{"compound": "orthorhombic TiCoSi", "space_group": "#62", "method": "r²SCAN", "computed band gap E_g [eV]": 0.00}
{"compound": "monoclinic VPt₃S₂Se₆", "space_group": "#6", "method": "DFT-LDA", "computed band gap E_g [eV]": 0.00}